Computed values

With PBEsol, we obtain for Li2Ag4SnGe (lithium silver tin germanide) (#166) a lattice constant a of 4.547 Å and a lattice constant c of 22.31 Å. With Stillinger-Weber (force field), we obtain for Zn2Cd3SSe2Te2 (#8) a transverse speed of sound in a polycrystal of 2.189 km/s and an elastic Debye temperature of 242.0 K. Calculations on the neutral Hf vacancy (VHf) (3-fold site) in epsilon-Hf3N2 (supercell of 35 atoms, under nitrogen-rich conditions) with SevenNet-0 (machine-learned potential) yield a formation energy of -0.21 eV. Calculations on the (110) surface plane of rock salt PbSe (#225) (13.2 Å thick film) with rSCAN yield an electron affinity of 3.73 eV. In the lab, PbSe (Fm-3m) shows an electron affinity of 4.2 eV. With PBE, we obtain for neutral Ni on the As site (NiAs) in pyrite-type NiAs2 (#205) (supercell of 24 atoms, under arsenic-rich conditions) a formation energy of 2.23 eV. With PW91, we obtain for the (11-20) surface plane of Mg2SSe (#156) (8.3 Å thick film) an ionization potential of 6.42 eV. Calculations on a Ni-for-Ir substitution (NiIr) in intermetallic Mo3Ir (#223) (site fraction 1/8) with rSCAN yield a density of states within about 0.4 eV of the Fermi level of 1.033 states/eV per atom. With PBE, we obtain for the (11-20) surface of ferroelectric LiNbO3 (R3c) (7.8 Å film) a surface energy of 1.01 J/m². With PBE+D3(BJ), we obtain for InAlGa2O6 (indium aluminum gallium oxide) (#146) a mean electron effective mass of 0.23 electron masses. Calculations on a (11-20) film of HfSiC2 (thickness: approx. 10 Å, indexing: ordered cell, substitution: V for outermost Hf) with PBEsol yield a mean distance to the nearest neighbour of 1.912 Å, a height between the outermost atoms of 8.168 Å and a distance from a replaced site to the nearest atom of the rest of the film of 1.873 Å. Calculations on the (001) surface plane of intermetallic Ti2Pd3 (#63) (6.8 Å thick film) with r2SCAN (remark: doubtful: the cells may differ in a second way, such as a distortion that only some of them made, so their differences needn't come from the stated change) yield a work function of 4.28 eV. With PBEsol, we obtain for the (11-20) surface plane of In2Al3P2As3 (#160) (8.1 Å thick film) a surface energy of 0.69 J/m². Calculations on the (110) surface plane of NbN (niobium nitride) (#109) (4.1 Å thick film) with PBEsol yield a work function of 2.95 eV. As measured, NbN (phase not stated) has a work function of 3.92 eV. With PBEsol, we obtain for a neutral Al vacancy in GaAlO3 (R-3) (40-atom cell) a net spin moment of the cell of 3 μB and a largest spin moment on one atom of 0.338 μB. Calculations on the neutral P vacancy (VP) in Co2P (cobalt phosphide) (#139) (biaxially strained by +1.5% in the (001) plane, supercell of 24 atoms, cobalt-rich) with PBEsol yield a formation energy of 4.44 eV. Calculations on the (100) surface plane of Sr2ScVO6 (strontium scandium vanadium oxide) (#87) (11.1 Å thick film) with LDA yield a computed smallest direct gap of 1.673 eV. With HSE06, we obtain for the (110) surface plane of SrCaPBr (#123) (12.3 Å thick film) an electron affinity of 2.48 eV. With PBEsol, we obtain for the (0001) surface plane of SnO2 (tin oxide) (#154) (8.4 Å thick film) an ionization potential of 7.43 eV. Experiment gives SnO2 (P42/mnm) an ionisation energy of 7.9 eV. With PET-MAD-S 1.6+D3(BJ) (machine-learned potential), we obtain for chalcopyrite CdGeAs2 (I-42d) a volume of 24.9 Å³ per atom. Calculations on the (11-20) surface plane of silver subfluoride (Ag2F) (4.6 Å thick film) with r2SCAN+SOC (remark: doubtful: it includes the strain energy of another functional's geometry) yield a surface energy of 0.85 J/m². With LAK, we obtain for ZnAg5Sb2 (zinc silver antimonide) (#5) (two solute atoms far from each other) (remark: doubtful: it includes the strain energy of another functional's geometry) an interaction energy of the pair (negative for attraction) of 0.001 eV. With MACE-MPA-0 (machine-learned potential), we obtain for HfZr2VN4 (hafnium zirconium vanadium nitride) (#65) a volume of 11.4 Å³ per atom. With PBE, we obtain for a neutral Si vacancy (site 1 of 2) in TaTi3Si4 (Pmmm) (32-atom cell, from the pure elements) a formation energy of 1.99 eV. Calculations on KNaTeO3 (#143) with MACE-MPA-0 (machine-learned potential) yield a highest zone-centre vibration of the computed cell of 717.3 cm⁻¹. Calculations on ZrSnS4 (zirconium tin sulfide) (#10) with PBE+D3(BJ) yield a volume of 22.2 Å³ per atom. Calculations on a C-for-N substitution (CN) (site 7 of 8) in Ge3Si3N8 (#6) (site fraction 1/16) with PBE+D3(BJ) yield a net spin moment of the cell of 0.999 μB and a largest spin moment on one atom of 0.357 μB. With HSE06@PBE, we obtain for LaB2O4Cl (#2) a computed widest gap near the Fermi level of 7.413 eV and a computed gap between filled and empty levels of 7.413 eV. With PBE, we obtain for a Fe-for-Ni substitution (FeNi) in intermetallic NiRuCuAl (#216) (site fraction 1/8) a lattice constant a of 5.885 Å, a mean distance from the doped site to its 8 nearest neighbours of 2.551 Å and a change in volume per atom of 0.169 %. With PBE, we obtain for the (0001) surface plane of intermetallic Cu2Al3 (#164) (10.1 Å thick film) a work function of 4.25 eV. Calculations on Si2GeC (#40) with MS2 yield a density of states within about 0.4 eV of the Fermi level of 0.127 states/eV per atom. With PBE, we obtain for the neutral Ni vacancy (VNi) in intermetallic FeNi4 (#87) (supercell of 30 atoms, under iron-rich conditions) a formation energy of 1.50 eV. With HSEsol, we obtain for a Hf-for-Ta substitution (HfTa) in TaNbO5 (tantalum niobium oxide) (#6) (site fraction 1/4) (remark: doubtful) a net spin moment of the cell of 0.000 μB and a largest spin moment on one atom of 0.000 μB.